First-principles data

Formula, Space group, Theory, Remark, ΔEf [eV atom⁻¹]
CoPd₃Ni₈, C2/m, hybrid DFT (HSE06), -, -0.22
Sc₂SbS, P6̄m2, DFT (r2SCAN), -, -1.53
Ru₃PtAl₄, Pmmm, DFT (r2SCAN), -, -0.89
Bi₃AsS₃Te₃, Pm, r²SCAN+D3(BJ)-ATM, -, -0.26
Sr3Ca3GeO8, C2/m, SevenNet-0+D3(BJ) (machine-learned potential), -, -2.74
ordered Hf₁.₂₅Zr₀.₇₅S, Cm, DFT (LDA), doubtful: it includes the strain energy of another functional's geometry, -1.23
ordered BaMg₀.₅Cd₀.₅ZnAu₂, C222, DFT (PBEsol), -, -0.50
Hf₃S₃Se₂Te, P3m1, rVV10, -, -1.39
LaZr₂N₃, I4/mmm, MACE-MPA-0 (machine-learned potential), -, -1.46
Ca₂BiSb₂, Immm, r²SCAN+SOC, -, -0.82
MgHfN₂, P3m1, DFT (LDA), -, -1.72
CsAlC₂S₂O₄, P1̄, DFT (PBEsol), -, -1.38
K₃HfZr₂Te₆, Cm, MACE-MPA-0 (machine-learned potential), -, -0.97
NbMo₂Si₆, C222, hybrid DFT (HSE06), -, -0.54
Ba₂Ca₄Sr₃Mg₃, C2/m, optB86b-vdW, doubtful: it includes the strain energy of another functional's geometry, -0.02
Rb₃LaF₆, C2/m, DFT (r2SCAN), -, -3.50